At the DFT (LDA) level, (Sr, Hf)-codoped w-GaN with Sr on 8.33% and Hf on 8.33% of cation sites (unstressed single-domain crystal, disorder represented by a single Ga40Sr4Hf4N48 quasirandom cell) (remark: not checked against measurements) shows an elastic constant C11 of 289 GPa, an elastic constant C12 of 133 GPa, an elastic constant C13 of 108 GPa, an elastic constant C33 of 299 GPa and an elastic constant C44 of 76 GPa.
According to r²SCAN+rVV10, wurtzite Zn0.67Mg0.33O doped with Ga (4.17% of cation sites), charge-compensated by cation vacancies (2.08% of cation sites) (unstressed single-domain crystal, disorder represented by a single Zn29Mg16Ga2O48 quasirandom cell) (remark: not checked against measurements) has an elastic constant C11 of 199 GPa, an elastic constant C12 of 117 GPa, an elastic constant C13 of 102 GPa, an elastic constant C33 of 179 GPa and an elastic constant C44 of 42 GPa.